- Pt5S4Se5Te (P3m1), Al substituting for Pt (site 3 of 5), 1 in 15: rVV10 density of states N(E) averaged over approximately EF ± 0.4 eV 0.272 states/eV per atom
- Sn3PbHgSe5 (Cm, monoclinic): DFT (PBEsol) (remark: doubtful: the cell and its end members may not have kept one structure) enthalpy of mixing ΔH_mix from the C2/m end members Sn4HgSe5 and Pb4HgSe5 0.830 meV atom⁻¹
- Mg2PdZn5 (I4/mmm), neutral Pd vacancy, 32-atom cell: HSE06 hybrid DFT density of states N(E) averaged over approximately EF ± 0.4 eV 0.270 states/eV per atom
- Ni3AgSn3 (010) surface (Cm, monoclinic), d_slab = 6.1 Å: DFT (PBEsol) density of states N(E) averaged over approximately EF ± 0.2 eV 0.568 states/eV per atom
- ordered SrSe0.8Te0.2 (100) surface (I4/m, tetragonal), d_slab = 19.9 Å: DFT (PBEsol) conduction band minimum below the vacuum level 2.62 eV
- strontium titanium oxide (10-11) surface (R-3, rhombohedral), d_slab = 4.4 Å: r2SCAN+D3(BJ) conduction band minimum below the vacuum level 1.02 eV; vs observed: SrTiO3 (Pm-3m): electron affinity = 3.9 eV
- copper(II) niobate (P-1, triclinic), substitutional Fe impurity at the Cu site (FeCu), 1 of 4 replaced: HSE06 hybrid DFT (remark: not the ground state) substitution energy E_sub -1.34 eV
- SnGe3Si2N8 (C2/m), neutral Ge vacancy (6-fold site), 28-atom cell, from the pure elements: DFT (PBEsol) ΔEf 6.78 eV